Calculated properties

Formula	Space group	Theory	Remark	Mixing enthalpy with respect to Fm-3m LiF and Fm-3m CsF [meV per atom]
ordered Cs0.75Li0.25F	Pm-3m, No. 221	PET-OMAD-S (machine-learned potential)	doubtful: the cell and its end members may not have kept one structure	270.4
ordered Cs0.25Li0.75F	Pm-3m, No. 221	PET-OMAD-S (machine-learned potential)	doubtful: the cell and its end members may not have kept one structure	584.0